Calculated properties

rVV10 run on TaNb3Se2 in P4mm, +3% biaxial strain in the (001) plane finished: V/N = 20.5 Å³/atom
LC-ωPBE run on Sc3AlN4 in Pm-3m, at 8 GPa finished: calculated direct gap E_g,dir = 6.259 eV
DFT (LDA) run on AuAlSe2 in I-42d finished: calculated bandgap energy = 0.00 eV
DFT-PBEsol run on ZrWSn2Se3S5 in P1 (remark: doubtful: the cells may differ in a second way, such as a distortion that only some of them made, so their differences needn't come from the stated change) finished: maximum zone-centre vibrational frequency of the computational cell = 371.4 1/cm
DFT (LDA) run on Sr3AlO in Pm-3m finished: V/N = 25.8 Å³/atom
WC run on BaNiBiO6 in P312, on the lattice of BaPtBiO6 finished: net spin moment = 0.11 Bohr magnetons per atom
DFT (LDA) run on Ir4Tl4AlB in C2/m finished: formation enthalpy = 0.01 eV per atom
DFT-PBEsol run on BeLi2SiTe4 in I-4 finished: bulk modulus B = 33 GPa